Calculated properties

With r2SCAN, we obtain for Ge2Si3C2 (R3m) (at 4 GPa) a density of states within about 0.4 eV of the Fermi level of 0.136 states/eV per atom.
With r2SCAN, we obtain for WPd₃ (P6₃/mmc) (in the WRh₃ lattice) a density of states within about 0.2 eV of the Fermi level of 0.781 states/eV per atom.
Calculations on SrLaPdIn (F4̄3m) with HSE06 yield a computed band gap of 0.0 eV.
Calculations on Sr₃NF₃ (P2₁/m) with PBEsol+D3 yield a volume of 18 Å³ per atom.
Calculations on MnNi₂SnN (P4/mmm) with SevenNet-l3i5 (machine-learned potential) (remark: doubtful: the cell and its end members may not have kept one structure) yield an energy of mixing from Mn3SnN and Ni3SnN in the Pm-3m structure of -39.15 meV/atom.
Calculations on wolframite-type InVO₄ (P2/c) with HSE06 (remark: doubtful: it includes the strain energy of another functional's geometry) yield an energy relative to the Cmcm structure of 97.47 meV/atom.
Calculations on zinc-blende BeSe with HSE06+BSE yield a refractive index at 589 nm with excitons of 2.637.
Calculations on Hf₄RhIn (P4/mmm) (+2.4% (001) biaxial strain, out-of-plane dimension fixed) with TASK yield a density of states within about 0.2 eV of the Fermi level of 0.527 states/eV per atom.
With HSE06, we obtain for W3Mn (Cmmm) (remark: doubtful) a formation energy of 0.2 eV per atom.
With N12, we obtain for In5P4Sb (Cm) a volume of 27 Å³ per atom.
With r2SCAN, we obtain for hexagonal-diamond Ge (P63/mmc) (-1.2% biaxial strain in the (11-20) plane) a strain normal to the (11-20) plane of 0.552 %.
Calculations on NbRuC (P3m1) with HSE06 yield a density of states within about 0.2 eV of the Fermi level of 0.580 states/eV per atom and a mean Fermi velocity of 4.814 10⁵ m/s.